{"formula": "In4PSb3", "sg": "R3m, No. 160", "case": "same cell size and shape as Ga4PSb3", "xc": "PET-OMAD-S (machine-learned potential)", "lowest zone-center optical phonon frequency (negative if imaginary) [cm^-1]": -28.28}
{"formula": "Ni4GaGe3", "sg": "Im-3m, No. 229", "xc": "HSE06", "calculated band-gap energy [eV]": 0.00}
{"formula": "Cu2AlBS4", "sg": "I-4", "case": "+1.6% biaxial strain in the (001) plane", "xc": "r2SCAN", "calculated band-gap energy [eV]": 2.04}
{"formula": "Ga6P3Sb2As", "sg": "Cm, No. 8", "xc": "r2SCAN", "mh* (harmonic average over directions) [m₀]": 0.178, "enthalpy of mixing ΔH_mix from the Cm end members Ga2PAs and Ga2PSb [meV/atom]": 3.595}